Formula, System, Theory, Remark, Result
one F atom replacing one O atom in amorphous Ga-Zn oxide (Ga:Zn atomic ratio 1:5), "at an O site originally bonded to Ga at 1.80 Å, Ga at 1.82 Å, Zn at 1.96 Å", HISS, "a learned potential made the glass; not checked against measurements; one site in one model; one of its charges may have a lower form; the ion has left its site, so it's more like an interstitial near a neutral vacancy; includes a lasting rearrangement of the glass", (+1/−1) level's depth below the conduction band minimum -0.28 eV
interstitial H in amorphous In-Hf-O with an In/Hf atomic ratio of 5/1, 155-atom sample no. 3, HSE06 (relaxed in HSE06), a learned potential made the glass; not checked against measurements; the RPA puts such levels lower in energy, "E_CBM − ε(+1/-1) for the lowest-energy site at each q (hydride only at q = -1) -0.79 eV; +1/-1 transition level depth below the conduction band edge, from the global-minimum site of each charge state -0.64 eV"